{"compound": "AlNb₃O₆", "space_group": "R-3c", "method": "r2SCAN meta-GGA", "D_calc [g/cm³]": 6.09, "energy above the convex hull of competing phases [meV/atom]": 52, "cohesive energy of the solid [eV per atom]": 6.71}
{"compound": "AlHf₂O₃", "space_group": "P-1", "method": "r2SCAN meta-GGA", "volume [Å^3/atom]": 13.2}